We ran DFT-r2SCAN on Ba2Ag2Al3 in C2/m and found that its colour CIELAB (L*) is 76, its colour CIELAB (a*) is 4, its colour CIELAB (b*) is 11 and its colour CIELAB (C*) is 12.
We ran DFT-r2SCAN on CaAg(SeO3)2 in C2/c, no. 15 and found that its field gradient Vzz (Ag) is 4.55 ×10²¹ V/m², its field gradient's asymmetry (Ag) is 0.65, its field gradient Vzz (Ca) is -2.93 ×10²¹ V/m², its field gradient's asymmetry (Ca) is 0.12, its quadrupole coupling size (Ca) is 2.89 MHz and its highest NQR line (Ca) is 0.619 MHz.
We ran DFT-r2SCAN on Ti2TaPd9 in P4/mmm, no. 123 and found that its magnetic moment is 0.00 μB/atom.
When orthoferrite EuFeO3 in Pnma is calculated with r2SCAN+U, the mean Bader basin volume (Eu) is 14.6 Å³, the mean Bader basin volume (Fe) is 7.3 Å³ and the mean Bader basin volume (O) is 12.1 Å³.
We ran r2SCAN+rVV10 on RbCeNiS3 in Cmcm and found that its electron mass (along c) is 5.6 m_e, its electron mass (along a) is 8.7 m_e and its electron mass (along b) is 44 m_e.
We ran DFT-r2SCAN on Pd5Sn in C2/m, no. 12 and found that its states at the Fermi level per eV per atom of its element (Pd 4d) is 0.50, its states at the Fermi level per eV per atom of its element (Sn 5s) is 0.12 and its states at the Fermi level per eV per atom of its element (Sn 5p) is 0.26.
We ran DFT-r2SCAN on sodium carbide in Immm, no. 71 and found that its hole mass (along b) is 1.1 m_e, its hole mass (along a) is 7.0 m_e and its hole mass (along c) is 44 m_e.
We ran DFT-r2SCAN on holmium thiophosphate in I4_1/acd, no. 142 (remark: 4f levels left out) and found that its energy above hull is 6 meV/atom and its density is 3.96 g/cm³.